1. RbHS (P21/m), neutral hydrogen vacancy (VH), simulation box of 36 atoms: DFT-LDA net spin magnetization integrated over the cell 1 μ_B, largest atomic spin magnetic moment 0.802 μ_B
2. Zr3Au2Al (Fd-3m), lithium at the gold position (LiAu), 1 out of 8: GGA-PBEsol (remark: doubtful: the moment doesn't fit the electron count, so bands are partly filled on this k-mesh) net spin magnetization integrated over the cell 0.555 μ_B, largest atomic spin magnetic moment 0.069 μ_B
3. CsNbCl6 (R-3m), tungsten at the niobium position (WNb), 1 out of 4: r2SCAN0 net spin magnetization integrated over the cell 1 μ_B, largest atomic spin magnetic moment 0.792 μ_B
4. Na3WO3F3 (R3), neutral sodium vacancy (VNa) (site 2 of 3), simulation box of 30 atoms: v2-sregTM net spin magnetization integrated over the cell 1 μ_B, largest atomic spin magnetic moment 0.163 μ_B
5. Cd4Zn4Se7Te (Pm), gold at the zinc position (AuZn) (site 4 of 4), 1 out of 8: r²SCAN (remark: doubtful: the moment doesn't fit the electron count, so bands are partly filled on this k-mesh) net spin magnetization integrated over the cell 0.716 μ_B, largest atomic spin magnetic moment 0.156 μ_B
6. ScAl2N3 (P-6m2), cobalt at the aluminum position (CoAl) (site 1 of 3), 1 out of 12: GGA-PBEsol net spin magnetization integrated over the cell 2 μ_B, largest atomic spin magnetic moment 1.457 μ_B
7. Ce2SeF4 (R-3m), chlorine at the fluorine position (ClF) (6-fold site), 25% Cl doping: PBEsol+SOC (remark: doubtful: the moment doesn't fit the electron count, so bands are partly filled on this k-mesh) net spin magnetization integrated over the cell 1.868 μ_B, largest atomic spin magnetic moment 0.930 μ_B, highest atom-resolved orbital moment mL in absolute value 1.250 μ_B
8. Ba2FeTaO6 (P4/mmm), sulfur at the oxygen position (SO) (next to 2 Ta), 1 out of 24: AM05 (remark: not the ground state; doubtful) net spin magnetization integrated over the cell 16.87 μ_B
9. MgZn2Se2Te (Imm2), bismuth at the magnesium position (BiMg), 1 out of 5: r2SCAN+rVV10 net spin magnetization integrated over the cell 1 μ_B, largest atomic spin magnetic moment 0.309 μ_B
10. Zn2SiO4 (I-42d), gold at the silicon position (AuSi), 1 out of 4: vdW-DF-cx net spin magnetization integrated over the cell 1 μ_B, largest atomic spin magnetic moment 0.269 μ_B
11. SrV3O7 (Pmmn), chlorine at the oxygen position (Cl_O) (2-fold site), 1 out of 28: r²SCAN net spin magnetization integrated over the cell 13 μ_B, largest atomic spin magnetic moment 1.595 μ_B
12. Na2MnSnSe4 (I-4), Ga substituting for Sn, 1 in 4: MS1 (remark: doubtful: the moment doesn't fit the electron count, so bands are partly filled on this k-mesh) net spin magnetization integrated over the cell 0.586 μ_B, largest atomic spin magnetic moment 4.249 μ_B
13. CrPd14Te (P4/mmm), neutral Te-on-Pd antisite (site 3 of 5), 32-atom cell: r2SCAN+rVV10 (remark: doubtful) net spin magnetization integrated over the cell 6.608 μ_B
14. Bi2S2Te (R3m), titanium at the bismuth position (TiBi) (next to 3 S and 3 Te), 1 out of 14: r2SCAN+D3(BJ) (remark: doubtful: the moment doesn't fit the electron count, so bands are partly filled on this k-mesh) net spin magnetization integrated over the cell 0.751 μ_B, largest atomic spin magnetic moment 0.665 μ_B
15. InGa6P5As2 (R3m), neutral Ga vacancy (site 1 of 6), 42-atom cell: r2SCAN+D3(BJ) (remark: doubtful: the moment doesn't fit the electron count, so bands are partly filled on this k-mesh) net spin magnetization integrated over the cell 1.625 μ_B, largest atomic spin magnetic moment 0.293 μ_B
16. ordered In0.5Al0.5Cl3, selenium at the chlorine position (SeCl) in a sheet, 1 out of 24: BLYP net spin magnetization integrated over the cell 1 μ_B, largest atomic spin magnetic moment 0.876 μ_B
17. Sr2FeAsO6 (I4/m), manganese at the iron position (MnFe), 1 out of 4: r²SCAN (remark: not the ground state) net spin magnetization integrated over the cell 19 μ_B, largest atomic spin magnetic moment 4.005 μ_B
18. zinc-blende GaAs (F-43m), iridium at the gallium position (IrGa), 1 out of 16: r²SCAN net spin magnetization integrated over the cell 2 μ_B, largest atomic spin magnetic moment 0.851 μ_B
19. Mg2SiTe4 (I-42m), arsenic at the tellurium position (AsTe), 1 out of 20: r²SCAN net spin magnetization integrated over the cell 1 μ_B, largest atomic spin magnetic moment 0.369 μ_B
20. WSTe, neutral antisite tungsten on the tellurium sublattice (WTe) in a sheet, simulation box of 48 atoms: r²SCAN net spin magnetization integrated over the cell 2 μ_B, largest atomic spin magnetic moment 1.147 μ_B
21. Rb2GeCl4Br2 (I4/mmm), selenium at the chlorine position (SeCl), 1 out of 16: DFT-LDA net spin magnetization integrated over the cell 1 μ_B, largest atomic spin magnetic moment 0.737 μ_B
22. Sr3Lu4O9 (R3), neutral lutetium vacancy (VLu) (site 4 of 4), simulation box of 32 atoms: PBEsol+D3(BJ) net spin magnetization integrated over the cell 2.999 μ_B, largest atomic spin magnetic moment 0.357 μ_B
23. KSc2F7 (Cmmm), titanium at the scandium position (TiSc), 25% Ti doping: DFT-LDA net spin magnetization integrated over the cell 1 μ_B, largest atomic spin magnetic moment 0.850 μ_B
24. CsLuTe2 (P63/mmc), Zr substituting for Lu, 1 in 8: r2SCAN+D3(BJ) net spin magnetization integrated over the cell 1 μ_B, largest atomic spin magnetic moment 0.582 μ_B
25. InNH5OF4 (P-1), neutral fluorine vacancy (VF) (site 1 of 4), simulation box of 24 atoms: mBJ net spin magnetization integrated over the cell 1 μ_B, largest atomic spin magnetic moment 0.413 μ_B
26. LiHSe (Cc), neutral lithium vacancy (VLi), simulation box of 72 atoms: HSE (remark: doubtful) net spin magnetization integrated over the cell 1 μ_B
27. TiVMo2O10 (P4), tantalum at the molybdenum position (Ta_Mo), 1 out of 4: GGA-PBEsol net spin magnetization integrated over the cell 0.997 μ_B, largest atomic spin magnetic moment 0.379 μ_B
28. ordered BeCl1.5I0.5 (Cm), neutral chlorine vacancy (VCl) (site 1 of 3), simulation box of 36 atoms: rVV10 net spin magnetization integrated over the cell 1 μ_B, largest atomic spin magnetic moment 0.148 μ_B
29. ZrGeO4 (I41/a), manganese at the germanium position (MnGe), 25% Mn doping: r²SCAN net spin magnetization integrated over the cell 3 μ_B, largest atomic spin magnetic moment 2.522 μ_B
30. Ga4P3Sb (R3m), neutral P vacancy (site 2 of 3), 32-atom cell: HSE (remark: doubtful) net spin magnetization integrated over the cell 0.250 μ_B, largest atomic spin magnetic moment 0.047 μ_B
31. ZrSiO4 (I41/amd), carbon at the oxygen position (CO), 1 out of 24: rVV10 net spin magnetization integrated over the cell 2 μ_B, largest atomic spin magnetic moment 0.743 μ_B
32. TiSn3S8 (P3m1), iodine at the sulfur position (IS) (site 7 of 8), 1 out of 24: TASK (remark: doubtful) net spin magnetization integrated over the cell 0.083 μ_B, largest atomic spin magnetic moment 0.102 μ_B